| compound | space group | measured | method | result |
|---|---|---|---|---|
| AuIn2PSe2 | I-4m2 | - | r2SCAN+rVV10 | magnetization M 0.00 Bohr magnetons per atom |
| tungstenite (WS2) | P63/mmc | formation enthalpy = -0.89619 eV/atom (298 K) | rev-vdW-DF2 | formation energy -0.89 eV per atom |